Calculations on a neutral tin vacancy in tetragonal TiV₅Sn₂ (P4̄m2, No. 115) (cell size N_atoms = 32) with r2SCAN yield a density of states within about 0.4 eV of the Fermi level of 1.077 states/eV per atom.

With HSE06+D3(BJ), we obtain for trigonal VSn₃S₄Te₄ (P3m1, No. 156) a density of states within about 0.4 eV of the Fermi level of 0.223 states/eV per atom, a spin polarisation near the Fermi level of 18.50 % and a largest spin moment on one atom of 1.925 μB.

Calculations on rhombohedral VMo₇ (R3̄m, No. 166) with r2SCAN+SOC yield a density of states within about 0.4 eV of the Fermi level of 0.524 states/eV per atom.

Calculations on a neutral Cr-on-Ti antisite in HfTiCr4 (F-43m) (24-atom cell) with PBEsol yield a density of states within about 0.4 eV of the Fermi level of 0.742 states/eV per atom.